{"compound": "HfO2 (amorphous, 6.7 surface OH per nm²)", "system": "surface Hf atom (bonded to 7 O, and to O of the adsorbate; 2.5 Å below the adsorbate-free surface's top heavy atom) beside intact adsorbed Si(OEt)4, θ = 0.84 nm⁻²", "method": "HSE06 ΔSCF on r2SCAN+rVV10 geometries", "remark": "its lab check passed, but had no case like this; one small patch, and a learned potential made the glass; a bond of the surface opens; less sure for a transition metal in a compound", "Hf 4f7/2 BE shift from the substrate signal [eV]": 0.61}